* rhombohedral HgSiF6 (R-3, #148): PBEsol ρ 5.549 g/cm³, mean NN distance 1.779 Å, unit cell dimension a 5.082 Å, cell parameter along the c axis 13.76 Å, average nearest-neighbor distance at the 6-coordinate Si site 1.703 Å
* trigonal Ag2InLi3At6 (P31m, #157): r2SCAN ρ 5.454 g/cm³, mean NN distance 2.931 Å, unit cell dimension a 8.497 Å, cell parameter along the c axis 7.846 Å, average nearest-neighbor distance at the 4-coordinate In site 3.435 Å